Calculated properties

formula, symmetry, system, functional, remark, result, lab value
trigonal Zr2NbSe3Te3, "P3m1, No. 156", -, DFT-HSE06, -, density of states within about 0.2 eV of the Fermi level 0.348 states/eV per atom, -
PbMn2S6, P-31m, -, r²SCAN-L, not the ground state, density of states within about 0.2 eV of the Fermi level 0.456 states/eV per atom; spin polarisation near the Fermi level 56.05 %; largest spin moment on one atom 2.763 μB, -
tetragonal TiCo4Al3, "P4/mmm, No. 123", -, r²SCAN+rVV10, -, density of states within about 0.2 eV of the Fermi level 0.595 states/eV per atom, -
monoclinic Ti2WAl2, "C2/m, No. 12", at 5 GPa, BEEF-vdW, -, density of states within about 0.2 eV of the Fermi level 0.709 states/eV per atom, -
orthorhombic MnFeNi2, "Pmmm, No. 47", "+3% uniaxial strain along [001], other dimensions held", DFT (LDA), not the ground state, density of states within about 0.2 eV of the Fermi level 1.348 states/eV per atom; mean Fermi velocity 2.185 10⁵ m/s; spin polarisation near the Fermi level 35.29 %; largest spin moment on one atom 2.382 μB, -
L12 Cu3Au, Pm-3m, -, DFT-HSE06, -, density of states within about 0.2 eV of the Fermi level 0.228 states/eV per atom, -
tetragonal ZnMnGe, "P4/nmm, No. 129", -, DFT-PBEsol, not the ground state, density of states within about 0.2 eV of the Fermi level 0.576 states/eV per atom; spin polarisation near the Fermi level -15.41 %; shear modulus (Hill average) 53.16 GPa; Young's modulus (Hill average) 139.1 GPa; elastic constant C11 178.4 GPa; elastic constant C12 92.78 GPa, -
trigonal HfTaNbN3, "P3m1, No. 156", on the lattice of TiTaNbN3, DFT-PBEsol, -, density of states within about 0.2 eV of the Fermi level 0.365 states/eV per atom, -
rock-salt CoO, "Fm-3m, No. 225", +1.6% biaxial strain in the (110) plane, DFT (LDA), not the ground state, density of states within about 0.2 eV of the Fermi level 1.892 states/eV per atom; mean Fermi velocity 1.684 10⁵ m/s; spin polarisation near the Fermi level -65.95 %; largest spin moment on one atom 2.175 μB, "unstrained CoO (Fm-3m): ordered moment 3.8 μB (for Co, bulk)"
tetragonal LaPd2Al2, "P4/nmm, No. 129", +1.5% biaxial strain in the (001) plane, DFT-r2SCAN, doubtful, density of states within about 0.2 eV of the Fermi level 0.594 states/eV per atom, -
ErAuAg, I4mm, -, HISS, -, density of states within about 0.2 eV of the Fermi level 0.284 states/eV per atom; spin polarisation near the Fermi level -0.70 %; largest spin moment on one atom 3.018 μB, -
cubic Li2RhGa, "F-43m, No. 216", +2.4% biaxial strain in the (001) plane, GW (G0W0@PBEsol), -, density of states within about 0.2 eV of the Fermi level 0.347 states/eV per atom; mean Fermi velocity 7.349 10⁵ m/s, -